Calculated properties

## BeCd₄Zn₃S₈ (space group Pm)
LDA results
average first-shell bond length around the S site: 2.361 Å

## AlGaS₃ (space group C2/m)
PBEsol results
average first-shell bond length around the S site: 2.381 Å

## TiV₂NbS₈ (space group Pm)
PBEsol results
remark: doubtful: the result may have an error that comes from the set-up or the analysis
average first-shell bond length around the S site: 2.346 Å

## HfGeSi₂S₈ (space group P3m1)
r2SCAN results
remark: doubtful: the result may have an error that comes from the set-up or the analysis
average first-shell bond length around the S site: 2.177 Å